Simulation summary

1. Ga vacancy with added H near the interface of SiO2 on the polar faces of GaN, 3.3 Å into the GaN from interface 1, the Ga face, (0001), of GaN against SiO2: HSE (remark: one site in one model; the defect moves or rebonds away from this site; not checked against measurements) dissociation energy for release of a free H atom, defect charge q = +3 in both initial and final states 3.63 eV, dissociation energy for release of a free H atom, defect charge q = +2 in both initial and final states 3.59 eV
2. amorphous Ga-Zn oxide (Ga:Zn = 1:5), nearest metal to an H on metal at an O vacancy holding two H (charge 0): r²SCAN (remark: such values missed their lab check; a learned potential made the glass; most sites include a lasting rearrangement of the glass) highest gallium-71 quadrupolar coupling magnitude C_Q across 6 sites where the atom is gallium 22.3 MHz, ⁷¹Ga NMR C_Q magnitude spread (1σ, 6 sites where that atom is Ga) 6.7 MHz
3. h-BN (P63/mmc), B on N's site next to a vacancy of N, at the measured lattice, charge +1: r²SCAN (remark: such values missed their lab check) initial-state ΔBE(N 1s) vs. defect-free crystal (single atom at r = 2.2 Å from defect center) 1.22 eV, initial-state ΔBE(N 1s) vs. defect-free crystal (single atom at r = 2.3 Å from defect center) 1.52 eV, initial-state ΔBE(N 1s) vs. defect-free crystal (single atom at r = 3.2 Å from defect center) 1.77 eV, initial-state ΔBE(N 1s) vs. defect-free crystal (single atom at r = 3.3 Å from defect center) 0.81 eV, initial-state N 1s core-level binding-energy shift relative to the perfect crystal (single atom 3.4 Å from the defect center, lower value of the 2 inequivalent sites at that distance) 0.57 eV, N 1s BE(defective) − BE(pristine), initial state only, single atom, higher-valued of 2 kinds of site at 3.4 Å from the defect centre 0.72 eV
4. amorphous In-Ga-Zn oxide (In:Ga:Zn = 2:3:1), In atom (neighbours O at 2.03, 2.11, 2.11 and 2.12 Å; nearest metal Zn at 2.85 Å; 2.0 Å from the defect) at an O vacancy (charge +2; the missing O was bonded to 2 In, 1 Ga and 1 Zn; nearest metals In at 2.0 Å, Zn at 2.0 Å, In at 2.4 Å, Ga at 2.6 Å and Ga at 3.6 Å): LAK on r2SCAN geometries (remark: such values missed their lab check, which had only other elements; a learned potential made the glass) ¹¹⁵In NMR quadrupolar coupling parameter C_Q -292 MHz, asymmetry parameter η of the electric field gradient tensor 0.60